Computed values

## hydroxylated wurtzite ZnO(0001) (5.6 bridging OH/nm²), surface Zn atom (bonded to 4 O, and to O of the adsorbate; 1.1 Å below the adsorbate-free surface's top heavy atom; one of 2 alike) beside the adsorbed product of the step OH* + MeOH → OMe* + H2O, surface concentration Γ = 0.92 nm⁻²
r²SCAN on r²SCAN+rVV10 geometries results
remark: the slab has an unscreened polarization field; the product may have lower forms
ground-state Bader charge of Zn: 1.32 e
atoms-in-molecules (AIM) charge on Zn with the core vacancy present and its charge counted: 1.89 e

## bare (0001)-oriented cobalt surface, Zn atom (in C2H5Zn; bonded to C, and to 3 Co of the surface) of the adsorbed product of the step ZnEt2 → ZnEt* + Et*, surface concentration Γ = 1.19 nm⁻²
r²SCAN on r²SCAN+rVV10 geometries results
remark: the product may have lower forms
ground-state Bader charge of Zn: 0.45 e
atoms-in-molecules (AIM) charge on Zn with the core vacancy present and its charge counted: 0.70 e
gain in QTAIM electron population of the adsorbate due to the core hole (exaggerates the charge transfer): 0.82

## Ta4N5 (I4/m, tetragonal), Zn on the N site, energetically preferred site among the inequivalent ones
r2SCAN results
Zn Bader charge: 0.57 e
μ(Zn): 0 Bohr magnetons
V_rel: 2.9 Å^3
closest Zn-N contact: 2.20 Å
closest Zn-Ta contact: 2.73 Å

## cuprite (dicopper oxide), complex of Na on the Cu site and Zn on the Cu site, charge +1, atom: Zn with 2 O at 1.83 to 1.86 Å, part of the defect
r2SCAN results
ground-state Bader charge of Zn: 1.00 e

## W2N (I41/amd), Zn migration by the interstitial mechanism
r2SCAN results
QTAIM (Bader) net atomic charge of Zn at the saddle point: -0.42 e
magnetic moment of Zn at the transition state: 0 Bohr magnetons
relaxation volume ΔV_rel at the transition state: 24.1 Å^3
nearest zinc-tungsten distance at the transition state: 2.31 Å
nearest zinc-nitrogen distance at the transition state: 2.35 Å

## titanium monocarbide (Fm-3m, cubic), additional atom of zinc, C-site kick-out, with the displaced C kept in the cell
r2SCAN results
Zn Bader charge: -0.27 e
μ(Zn): 0 Bohr magnetons
V_rel: 17.7 Å^3
closest Zn-C contact: 2.04 Å
closest Zn-Ti contact: 2.37 Å

## AlN(0001), with three F for every four top Al atoms, Zn atom (bonded to 2 C, and to F and 2 Al of the surface) of intact adsorbed ZnEt2, coverage 1.00 per nm²
r²SCAN on r²SCAN+rVV10 geometries results
remark: the slab has an unscreened polarization field; at best metastable, as a reacted form is lower; a bond of the surface opens
ground-state Bader charge of Zn: 0.95 e
atoms-in-molecules (AIM) charge on Zn with the core vacancy present and its charge counted: 1.47 e
gain in QTAIM electron population of the adsorbate due to the core hole (exaggerates the charge transfer): 0.22

## RhSi (Pnma), Zn on Si's site
r2SCAN results
Zn Bader charge: 0.40 e
μ(Zn): 0 Bohr magnetons
V_rel: 1.7 Å^3
closest Zn-Rh contact: 2.48 Å
closest Zn-Si contact: 2.65 Å